Computed values

Ni<sub>2</sub>Si (space group Pmmn), on the lattice of Ni2Ge
functional: HISS
theoretical energy band gap: 0.00 eV
experiment: unstrained Ni2Si (Pnma): band gap 0 eV (metallic, no gap)

CaSc<sub>2</sub>Rh<sub>3</sub> (space group P4/mmm)
functional: DFT-r2SCAN
heat of formation: -0.86 eV/atom

RbNaOsO<sub>4</sub> (space group I-4)
functional: DFT-HSE06
heat of formation: -1.30 eV/atom

Mg<sub>3</sub>Cu<sub>2</sub>In (space group P4/mmm), -0.75% biaxial strain in the (001) plane
functional: PET-MAD-S 1.6 (machine-learned potential)
lowest ω<sub>opt</sub>(Γ) (< 0 if imaginary): 66.47 cm^-1

CdGa2O4 (space group Fd-3m), on the lattice of CdIn2O4
functional: DFT-PBEsol
remark: without LO-TO splitting
maximum zone-center phonon frequency (no LO-TO splitting): 532 cm^-1

Hg<sub>2</sub>Zn<sub>4</sub>S<sub>5</sub>Se (space group R3m), +1% biaxial strain in the (0001) plane
functional: PET-OMat-S (machine-learned potential)
remark: without LO-TO splitting
maximum zone-center phonon frequency (no LO-TO splitting): 315 cm^-1

ZrPt<sub>2</sub>S<sub>2</sub>Te<sub>4</sub> (space group P3m1), +2.25% biaxial strain in the (0001) plane, other dimensions held
functional: HISS
theoretical energy band gap: 0.00 eV

In<sub>3</sub>Al<sub>4</sub>P<sub>7</sub> (space group R3m), +3.6% uniaxial strain along [1-100], other dimensions held
functional: PET-OMAD-S (machine-learned potential)
strain energy: 11.32 meV per atom
σ (uniaxial, tension positive): 4.374 GPa

NaICl<sub>2</sub> (space group R-3m)
functional: DFT-r2SCAN
remark: without LO-TO splitting
maximum zone-center phonon frequency (no LO-TO splitting): 254 cm^-1

HfZrTiTe<sub>6</sub> (space group P3m1)
functional: rev-vdW-DF2
heat of formation: -0.82 eV/atom

Y<sub>2</sub>HfO<sub>5</sub> (space group C2/c)
functional: DFT-PBEsol
average volume per atom: 13.9 Å³/atom

ordered Cd<sub>0.6</sub>Hg<sub>0.4</sub>Se (space group R3m)
functional: PET-OMAD-S+D3(BJ) (machine-learned potential)
lowest ω<sub>opt</sub>(Γ) (< 0 if imaginary): 15.75 cm^-1